First-principles data

crystal & symmetry & system & functional & result \\
\hline
CsCl-type GaRu & - & biaxial ε∥ = -0.75%, (001) plane & GW (G0W0 from PBEsol) & mean density of states in a window of roughly ±0.2 eV centred on EF 0.843 states/eV per atom; average band velocity magnitude at EF 5.256 10⁵ m/s \\
rhombohedral TiAl₂SrO₆ & No. 155 & - & LDA & volume 9.8 Å3/atom \\
orthorhombic Ag₃Ti₃Hf₃Hg₂Mg & No. 35 & +1% [010] uniaxial strain & PBEsol & theoretical Eg 0.00 eV \\
marcasite iron disulfide & No. 58 & +2.4% axial strain along [010] at fixed cross-section & r2SCAN & average nearest-neighbor distance 2.229 Å; shortest bond length from Fe to its first coordination sphere 2.254 Å; d_max from Fe to its first coordination shell 2.272 Å \\
orthorhombic Ni₄Ru₅Nb₃ & No. 47 & biaxial ε∥ = -3%, (100) plane & PET-MAD-S 1.6 (machine-learned potential) & E_strained − E_unstrained 27.19 meV per atom; average in-plane stress (σxx + σyy)/2 (tensile > 0) -11.29 GPa \\
monoclinic SrGe₂I₆ & No. 12 & - & r²SCAN+rVV10 & volume 39.2 Å3/atom \\
monoclinic Cd₂Mg₂TeSe₃ & No. 8 & - & HSE06 & theoretical Eg 2.20 eV \\
tetragonal Ga₂AuRhLa & No. 129 & - & WC & mean density of states in a window of roughly ±0.2 eV centred on EF 0.787 states/eV per atom \\
orthorhombic TiYNO₂ & No. 24 & - & MACE-MPA-0 (machine-learned potential) & lowest zone-centre optic mode frequency (negative when imaginary) 37.24 cm-1 \\
SbS2 & C2/m & -3% biaxial strain in the (001) plane & GW (G0W0 from r²SCAN) & theoretical minimum direct band gap 2.141 eV \\
CoC4N2H4Br2 & Cmmm & - & rVV10 & ΔEf -0.22 eV/atom \\
CsYMnCl6 & P312 & - & BEEF-vdW & net spin moment 0.56 μ_B/atom \\